DFT results

[LAK on r2SCAN geometries] Ga2O3 in the amorphous phase, Ga atom (bonded to 4 O at 1.83 to 1.92 Å), no defects, quench #7 (remark: such values missed their lab check; a learned potential made the glass): nuclear quadrupole coupling constant C_Q of ⁷¹Ga = 27.8 MHz
[LAK on r2SCAN geometries] gallium zinc oxide (amorphous, 1 Ga per 2 Zn), Ga atom (bonded to 4 O; 3.52 Å from the defect) at an O vacancy with one H 4.0 Å away (charge -1; as H on metal; the missing O was bonded to 1 Ga and 2 Zn; the metals nearest to the vacant site are Zn at 1.4 Å, Zn at 1.7 Å, Ga at 2.1 Å, Ga at 3.1 Å and Zn at 3.2 Å) (remark: such values missed their lab check; a learned potential made the glass; metals trap two of the electrons, and in HSE06 such forms are almost never as stable as charge +1): nuclear quadrupole coupling constant C_Q of ⁷¹Ga = 14.6 MHz